Calculated properties

formula	method	shortest Ga-Cl distance (centre to ligand) [Å]	longest Ga-Cl distance (centre to ligand) [Å]	Ga-O distance (centre to ligand) [Å]	intrinsic atomic orbital charge on the central Ga [e]	Bader charge on the central Ga [e]
gaseous GaCl2(OSiMe3)	PBE0-D3(BJ)	2.103	2.117	1.738	0.98	1.73